DFT results

Compound & Symmetry & Method & ε$_{∞}$ & RI & Birefringence & Reflectivity below the band gap & High-frequency polarizability α$_{∞}$ [Å³ per formula unit] \\
\hline
Mn1 Mo1 O6 Te1 & P2$_{1}$2$_{1}$2 & DFT-HSE06 & 4.33 & 2.08 & 0.235 & 0.123 & 15.1 \\